DFT results

CaGaH$_{5}$ (No. 4) was studied in hybrid DFT (HSE06), where its computed minimum vertical band gap equals 4.114 eV.

MoO$_{2}$ (No. 160) was studied in HSE06+D3(BJ), where its computed minimum vertical band gap equals 2.276 eV.